Computed values

When Co3Cu4 (R3) is calculated with DFT-r2SCAN, the N(E) within ~0.4 eV of EF is 0.635 states/eV per atom, the spin polarization near the Fermi level is -56.79 % and the maximum local spin moment is 1.867 μ_B.

When a neutral La vacancy (V_La) in tetragonal MgLa₂Ni₄Ge₃ (P4̄m2) (30-atom cell) is calculated with DFT-PBEsol, the N(E) within ~0.4 eV of EF is 0.704 states/eV per atom.

We ran DFT-r2SCAN on a neutral Au vacancy (site 4 of 4) in Ba2Au5Ge3 (P-4m2) (30-atom cell) and found that its N(E) within ~0.4 eV of EF is 0.331 states/eV per atom.

When a neutral C antisite on the N site (C_N) (next to 6 Nb) in trigonal Ta₃Nb₂C₂N₃ (P3m1) (40-atom cell) is calculated with DFT-PBEsol, the N(E) within ~0.4 eV of EF is 0.467 states/eV per atom.

We ran r2SCAN+D3(BJ)-ATM+SOC on a P atom occupying a Se lattice site (P_Se) (site 9 of 10) in trigonal TaTi₂Sn₂Se₁₀ (P3m1) (1 in 30) and found that its N(E) within ~0.4 eV of EF is 0.352 states/eV per atom.

When Bi substituting for Sb in NiAs-type CoSb (P63/mmc) (1 in 16) is calculated with DFT-HSE06, the N(E) within ~0.4 eV of EF is 0.462 states/eV per atom.

We ran DFT-PBEsol on a neutral Mn vacancy (V_Mn) (next to 4 Nb and 4 Ti) in tetragonal Ti₂NbMn₃ (P4/mmm) (24-atom cell) and found that its N(E) within ~0.4 eV of EF is 1.018 states/eV per atom, its spin polarization near the Fermi level is -18.15 %, its net μ_spin per cell is 2.952 μ_B and its maximum local spin moment is 0.681 μ_B.

We ran DFT-PBEsol on a neutral Al vacancy (V_Al) (site 4 of 4) in monoclinic Ni₃Al₈ (C2/m) (33-atom cell) and found that its N(E) within ~0.4 eV of EF is 0.476 states/eV per atom.

When a neutral Mg-on-Sn antisite in Mg2Au4CuSn (R-3m) (32-atom cell) is calculated with AM05, the N(E) within ~0.4 eV of EF is 0.278 states/eV per atom.

When Y2Zn2In (P4/mbm) is calculated with DFT-PBEsol, the N(E) within ~0.4 eV of EF is 0.764 states/eV per atom.

We ran optB88-vdW on a neutral Mg antisite on the Al site (Mg_Al) in rhombohedral Mg₂Au₄AgAl (R3̄m) (32-atom cell) and found that its N(E) within ~0.4 eV of EF is 0.255 states/eV per atom.

We ran DFT-PBEsol on a neutral Cr vacancy (V_Cr) in tetragonal WCrCo₂ (P4/mmm) (32-atom cell) and found that its N(E) within ~0.4 eV of EF is 1.008 states/eV per atom.

When a neutral Y antisite on the Ga site (Y_Ga) (10-fold site) in monoclinic YGa₃ (C2/m) (36-atom cell) is calculated with DFT-r2SCAN, the N(E) within ~0.4 eV of EF is 0.341 states/eV per atom.

We ran DFT-r2SCAN on a neutral Mn-on-W antisite in MnWO4 (P-1) (36-atom cell) and found that its N(E) within ~0.4 eV of EF is 0.100 states/eV per atom, its spin polarization near the Fermi level is -18.91 %, its net μ_spin per cell is 3.018 μ_B and its maximum local spin moment is 4.357 μ_B.

When a Zr atom occupying a Ta lattice site (Zr_Ta) in trigonal Ti₃Ta₂NbRu₆ (P3̄m1) (1 in 8) is calculated with DFT-r2SCAN, the N(E) within ~0.4 eV of EF is 0.945 states/eV per atom.

We ran DFT (LDA) on monoclinic Bi₂In₂STe₅ (P2/m) and found that its N(E) within ~0.4 eV of EF is 0.433 states/eV per atom.

We ran DFT-PBEsol on a neutral Sb antisite on the P site (Sb_P) (site 2 of 2) in monoclinic In₃NPSb (Cm) (36-atom cell) and found that its N(E) within ~0.4 eV of EF is 0.163 states/eV per atom.

When a Pd atom occupying a Pt lattice site (Pd_Pt) in tetragonal NbRhPtCu (I4̄m2) (1 in 8) is calculated with DFT-HSE06, the N(E) within ~0.4 eV of EF is 0.331 states/eV per atom.

When a Pd atom occupying a Pt lattice site (Pd_Pt) (site 1 of 4) in tetragonal Ca₂Pt₇ZnP₃ (I4̄m2) (1 in 14) is calculated with DFT-HSE06, the N(E) within ~0.4 eV of EF is 0.236 states/eV per atom.

We ran BEEF-vdW on an As atom occupying a Si lattice site (As_Si) (11-fold site) in hexagonal dinickel silicide (P6̄2m) (1 in 9) (remark: doubtful: the average over energy may be far from the value at the Fermi level itself, and can even change the other way) and found that its N(E) within ~0.4 eV of EF is 0.333 states/eV per atom.

When V substituting for Si in Fe3Si (Fm-3m) (1 in 8) is calculated with DFT-r2SCAN (remark: doubtful), the N(E) within ~0.4 eV of EF is 0.739 states/eV per atom, the spin polarization near the Fermi level is -40.88 %, the net μ_spin per cell is 51.44 μ_B and the maximum local spin moment is 2.729 μ_B.

We ran DFT-r2SCAN on tetragonal ZrTiPdIn (P4mm) and found that its N(E) within ~0.4 eV of EF is 0.986 states/eV per atom.

We ran DFT-r2SCAN on a Cu atom occupying a Zn lattice site (Cu_Zn) in orthorhombic Mg₅AgZn₂ (Fmmm) (1 in 8) and found that its N(E) within ~0.4 eV of EF is 0.293 states/eV per atom.

When Au2Zn3 (P-3m1) is calculated with DFT-r2SCAN, the N(E) within ~0.4 eV of EF is 0.321 states/eV per atom.

We ran DFT-r2SCAN on triclinic ZnIn₄Ga₅ (P1) and found that its N(E) within ~0.4 eV of EF is 0.376 states/eV per atom.

When hexagonal Ti₁₂AlCd₃P₂ (P6̄) is calculated with rMS-RPBEl, the N(E) within ~0.4 eV of EF is 1.202 states/eV per atom and the mixing enthalpy with respect to P6̄2m Ti₆Cd₂P and P6̄2m Ti₆Al₂P is 6.569 meV atom⁻¹.

We ran rev-vdW-DF2 on TaSeS (Pm) (remark: doubtful: the cells may differ in a second way, such as a distortion that only some of them made, so their differences needn't come from the stated change) and found that its N(E) within ~0.4 eV of EF is 0.532 states/eV per atom and its mixing enthalpy with respect to R3m TaSe₂ and R3m TaS₂ is -1.636 meV atom⁻¹.

When a Bi atom occupying an As lattice site (Bi_As) (site 1 of 2) in rhombohedral Y₈SiAs₄S₃ (R3̄m) (1 in 8) is calculated with SG4, the N(E) within ~0.4 eV of EF is 0.253 states/eV per atom.

When a Sc atom occupying a Hf lattice site (Sc_Hf) in trigonal HfTa₃C₂ (P3̄m1) (1 in 6) is calculated with r2SCAN+SOC, the N(E) within ~0.4 eV of EF is 0.492 states/eV per atom.

When As substituting for Al (11-fold site) in delta-Al3Ni2 (P-3m1) (1 in 18) is calculated with DFT-PBEsol, the N(E) within ~0.4 eV of EF is 0.275 states/eV per atom.

When a neutral Y antisite on the Bi site (Y_Bi) in tetragonal YAuBi₂ (P4/mmm) (32-atom cell) is calculated with vdW-DF3-opt1, the N(E) within ~0.4 eV of EF is 0.452 states/eV per atom.

We ran AM05 on tetragonal TiNbAl₂ (I4̄m2) and found that its N(E) within ~0.4 eV of EF is 0.663 states/eV per atom.